surface step Ru(chd)* + O* → Ru* + cyclo[CH(O)CH2CH2CHCHCH]* on the Ru(10-11) surface, chd: 1,3-cyclohexadiene by harmonic transition-state theory on optB88-vdW//rev-vdW-DF2 (remark: the same calculation in rev-vdW-DF2 missed its lab check on barriers; an adsorbate's ring lies on the surface, and has nearly left its metal; the saddle is only one stage's, and another may be higher; DFT didn't follow the whole path) → base-10 logarithm of the per-site forward rate constant in s⁻¹ at 200 °C and unit coverages -8.7, base-10 logarithm of the per-site forward rate constant in s⁻¹ at 300 °C and unit coverages -5.1, base-10 logarithm of the per-site forward rate constant in s⁻¹ at 400 °C and unit coverages -2.5